| formula | space group | system | method | remark | result |
|---|---|---|---|---|---|
| NbPd | #129 | - | rev-vdW-DF2 | - | electronic density of states near the Fermi level (within about 0.2 eV) 0.837 states/eV per atom; average band velocity magnitude at EF 3.481 10⁵ m/s |
| Fe2Ni12InGa | #139 | - | DFT-PBEsol | - | density 9.310 g/cm³; avg. NN distance rNN 2.462 Å; a-axis length 5.034 Å; c 14.08 Å; average nearest-neighbor distance at the 12-coordinate In site 2.565 Å |
| RbAuTeSe2 | #15 | - | hybrid DFT (HSE06) | - | calculated energy gap 1.19 eV |
| CaPdPO6 | #149 | under biaxial strain of -3.6% in the (0001) plane | DFT (LDA) | doubtful: the average over energy may be far from the value at the Fermi level itself, and can even change the other way | electronic density of states near the Fermi level (within about 0.2 eV) 0.683 states/eV per atom |
| MnRu2PtNi4 | P4/mmm | on the lattice of MnCo2PtNi4 | DFT (LDA) | - | magnetization M 0.15 μ_B/atom |
| Co2IrSi2 | #156 | - | DFT-PBEsol | - | average volume per atom 13.1 A^3/atom |
| CaMgV4O10 | #38 | - | hybrid DFT (HSE06) | - | magnetization M 0.25 μ_B/atom |
| CsRb3Gd4S8 | R-3m | - | HSE12 | - | average volume per atom 28.6 A^3/atom |